Calculated properties

an isolated pair of neutral K and Pb atoms, lowest electronic state found, relative to the separate atoms
functional: scalar-relativistic LDA
remark: not checked against measurements
energy relative to the separated atoms at R = 0.7 Å: 729.1 eV
energy relative to the separated atoms at R = 0.8 Å: 444.6 eV
energy relative to the separated atoms at R = 0.9 Å: 282.6 eV